a 4-atom Re cluster on bare MgO(100), lowest form found, unreacted with the surface by r²SCAN+rVV10 (remark: this method missed its lab check) → binding energy per atom against isolated adatoms (positive if bound) 2.95 eV, energy per atom relative to the bulk metal 3.87 eV, binding energy per atom against free atoms (positive if bound) 4.09 eV, energy to split into adsorbed clusters of 2 and 2 atoms 5.05 eV
Zn6 cluster on freestanding monolayer MoS<sub>2</sub> with one in 16 top S atoms missing, lowest-lying isomer found, unreacted with the support by r²SCAN+rVV10 (remark: this method missed its lab check; each separated part has a vacancy of its own; a larger cell may hold a lower, longer shape) → binding energy per atom against isolated adatoms (positive if bound) -0.14 eV, energy to detach one atom as an isolated adatom -0.23 eV, energy to split into adsorbed clusters of 4 and 2 atoms -0.27 eV, energy to split into adsorbed clusters of 3 and 3 atoms -0.39 eV
a 3-atom Sn cluster on monolayer 1T-PtSe2, lowest form found, unreacted with the surface by DFT-PBEsol (remark: the same calculation in r2SCAN+rVV10 missed its lab check) → binding energy per atom against isolated adatoms (positive if bound) 0.69 eV, energy to detach one atom as an isolated adatom 1.28 eV
Nb_5 on bare Ge(100)-p(2×2) with tilted (buckled) dimers, lowest-lying isomer found, unreacted with the support by rev-vdW-DF2 (remark: the same calculation in r2SCAN+rVV10 missed its lab check; may include a change of the surface itself; an atom lies within the surface; rests on an intact structure that is metastable against reacting with the surface) → binding energy per atom against isolated adatoms (positive if bound) 0.27 eV, energy to detach one atom as an isolated adatom -0.34 eV
6-atom Ti cluster on β-Si<sub>3</sub>N<sub>4</sub>(10-10) with 4.5 NH<sub>2</sub> and 4.5 NH per nm², lowest-lying isomer found, unreacted with the support by DFT-PBEsol (remark: the same calculation in r2SCAN+rVV10 missed its lab check; may include a change of the surface itself; rests on an intact structure that is metastable against reacting with the surface) → binding energy per atom against isolated adatoms (positive if bound) 2.06 eV, energy to detach one atom as an isolated adatom 2.31 eV, energy per atom relative to the bulk metal 1.93 eV, binding energy per atom against free atoms (positive if bound) 3.89 eV, energy to split into adsorbed clusters of 4 and 2 atoms 2.24 eV, energy to split into adsorbed clusters of 3 and 3 atoms 2.35 eV
a 4-atom Fe cluster on bare RuAl(110), lowest form found, unreacted with the surface by DFT-PBEsol (remark: the same calculation in r2SCAN+rVV10 missed its lab check) → binding energy per atom against isolated adatoms (positive if bound) 0.17 eV, energy to detach one atom as an isolated adatom 0.47 eV, energy per atom relative to the bulk metal 0.75 eV, binding energy per atom against free atoms (positive if bound) 4.91 eV, energy to split into adsorbed clusters of 2 and 2 atoms 0.57 eV
a 2-atom Ti cluster on monolayer MoTe2, lowest form found, unreacted with the surface by rev-vdW-DF2 (remark: the same calculation in r2SCAN+rVV10 missed its lab check; its magnetic state differs between methods) → binding energy per atom against isolated adatoms (positive if bound) 0.52 eV, energy to detach one atom as an isolated adatom 1.03 eV, energy per atom relative to the bulk metal 2.85 eV, binding energy per atom against free atoms (positive if bound) 2.54 eV
Pt_6 on clean TiC(100), lowest-lying isomer found, unreacted with the support by r²SCAN+rVV10 (remark: this method missed its lab check; a larger cell may hold a lower, longer shape) → binding energy per atom against isolated adatoms (positive if bound) 0.68 eV, energy to detach one atom as an isolated adatom 0.79 eV, energy per atom relative to the bulk metal 0.58 eV, binding energy per atom against free atoms (positive if bound) 5.53 eV, energy to split into adsorbed clusters of 4 and 2 atoms 1.42 eV, energy to split into adsorbed clusters of 3 and 3 atoms 1.26 eV
Bi_4/θ-TaN(0001) with 1 ML NH occupying the next N sites, lowest-lying isomer found, unreacted with the support by r²SCAN+rVV10 (remark: this method missed its lab check; the intact adatom is only metastable; the program warned about an electronic state; the slab's magnetism may be an artefact; an idealized termination) → binding energy per atom against isolated adatoms (positive if bound) 1.71 eV, energy to detach one atom as an isolated adatom 2.89 eV
2-atom Pd nanocluster on the (101) face of α-cristobalite SiO<sub>2</sub> carrying 2.4 Me3SiO groups/nm² and 2.4 OH groups/nm², lowest-lying isomer found, unreacted with the support by r²SCAN+rVV10 (remark: this method missed its lab check; may include a change of the surface itself; an atom lies within the surface; rests on an intact structure that is metastable against reacting with the surface) → binding energy per atom against isolated adatoms (positive if bound) 0.14 eV, energy to detach one atom as an isolated adatom 0.28 eV, binding energy per atom against free atoms (positive if bound) 2.02 eV
3-atom Ru cluster on Cl-covered Si(100)-(2×1), each dimer atom bearing one Cl, lowest-energy motif found, surface reactions not excluded by DFT-PBEsol (remark: the same calculation in r2SCAN+rVV10 missed its lab check; an atom lies within the surface; may include a change of the surface itself; it reacts with the surface, and a lower structure may well be missing) → binding energy per atom against isolated adatoms (positive if bound) 0.62 eV
Mo(110)-supported Re5 cluster, lowest-lying isomer found, unreacted with the support by DFT-PBEsol (remark: the same calculation in r2SCAN+rVV10 missed its lab check) → binding energy per atom against isolated adatoms (positive if bound) 0.41 eV, energy to detach one atom as an isolated adatom 0.47 eV, energy per atom relative to the bulk metal 1.08 eV, binding energy per atom against free atoms (positive if bound) 7.70 eV, energy to split into adsorbed clusters of 3 and 2 atoms 1.17 eV